Crystal	Symmetry	Functional	Result
Zr10RhSnSb4	I422	r²SCAN	magnitude of e²qQ/h at the Sb site 161 MHz; highest Sb NQR frequency 43.9 MHz
Na₂ZrGeS₅	Cmc2₁	r²SCAN	magnitude of e²qQ/h at the Ge site 49.9 MHz; highest Ge NQR frequency 8.27 MHz
Ca₂PdAl₁₂	P4/nbm	r²SCAN	magnitude of e²qQ/h at the Pd site 7.74 MHz; highest Pd NQR frequency 2.32 MHz
BaNiPdGe₂	I4̄m2	r²SCAN	magnitude of e²qQ/h at the Pd site 77.3 MHz; highest Pd NQR frequency 23.2 MHz; germanium electric field gradient (V_zz) 7.79 ×10²¹ V/m²; electric field gradient asymmetry η at the germanium nucleus 0.20; magnitude of e²qQ/h at the Ge site 36.9 MHz; highest Ge NQR frequency 6.13 MHz
KGaP₂O₇	P2₁/c	r²SCAN	magnitude of e²qQ/h at the Ga site 4.29 MHz; highest Ga NQR frequency 2.20 MHz
SrCaGaGe	Amm2	r²SCAN	magnitude of e²qQ/h at the Ca site 1.20 MHz; highest Ca NQR frequency 0.257 MHz; gallium electric field gradient (V_zz) -3.27 ×10²¹ V/m²; electric field gradient asymmetry η at the gallium nucleus 0.21; magnitude of e²qQ/h at the Ga site 13.5 MHz; highest Ga NQR frequency 6.80 MHz
KTmMnTe3	Cmcm	r2SCAN+rVV10	magnitude of e²qQ/h at the Mn site 17.3 MHz; highest Mn NQR frequency 4.98 MHz
CaCoIr	Imma	r²SCAN	magnitude of e²qQ/h at the Co site 34.0 MHz; highest Co NQR frequency 6.98 MHz
ScCo₂GeC	Cmcm	r²SCAN	magnitude of e²qQ/h at the Co site 45.6 MHz; highest Co NQR frequency 9.76 MHz; germanium electric field gradient (V_zz) 7.04 ×10²¹ V/m²; electric field gradient asymmetry η at the germanium nucleus 0.28; magnitude of e²qQ/h at the Ge site 33.4 MHz; highest Ge NQR frequency 5.52 MHz
Mg₂ScTa₃N₆	C2/m	r²SCAN	magnitude of e²qQ/h at the Sc site 3.90 MHz; highest Sc NQR frequency 0.808 MHz
Ba₂NiF₆	I4/mmm	r2SCAN+U	magnitude of e²qQ/h at the Ni site 23.4 MHz; highest Ni NQR frequency 11.7 MHz
La₂MnNi₃P₄	P4̄m2	r²SCAN	magnitude of e²qQ/h at the Mn site 5.85 MHz; highest Mn NQR frequency 1.75 MHz